First-principles data

We ran r2SCAN on UNiGa₅(113) (space group P4/mmm) and found that its surface energy σ is 1.4 J m-2.
We ran r2SCAN on the (103) surface of Co2FeO4 (space group Imma) (remark: may be polar) and found that its surface energy σ is 1.4 J m-2.
When SrAuGa(211) (space group P2₁3) is calculated with r2SCAN+rVV10, the surface energy σ is 1.0 J m-2.
When KCa₇(O₂)₈(011) (space group P1) is calculated with r2SCAN, the surface energy σ is 0.6 J m-2.